Computed values

WC run on cubic K₂Sn₂O₃, biaxially strained by -0.8% in the (111) plane finished: calculated lowest direct band-gap energy E_dir = 1.044 eV
r²SCAN+D3(BJ) run on orthorhombic In₃Na₅O₄ (Pmm2), uniaxial strain ε = +1% along [010] (remark: doubtful) finished: density of states N(E) averaged over approximately EF ± 0.4 eV = 0.119 states/eV per atom